DFT results

According to r2SCAN on r2SCAN+rVV10 geometries, a surface Cu atom (bonded to 9 Cu, and to Si of the adsorbate; level with the adsorbate-free surface's top heavy atom; Cu-Cu 2.49 to 2.58 Å, Cu-adsorbate Si 2.83 Å) beside reacted SiHCl3 (split into Cl2HSi (on Cu) and Cl (on Cu)) on pristine Cu(111) (coverage = 1.14/nm2) (remark: other products may be lower) has a ground-state Bader charge of Cu of 0.06 e and a Bader charge on Cu in the core-hole state, including the charge of the hole of 0.56 e.